{"compound": "monoclinic HfO2", "system": "Rh_Hf center, N↑ − N↓ equivalent to 1 μB at q = -4 and 0 μB at q = -5", "method": "DD-r2SCAN", "remark": "one charge is never the lowest (negative U); the host also self-traps holes; such values missed their lab check", "photon energy of vertical emission on hole capture at charge -5, if radiative [eV]": 4.54}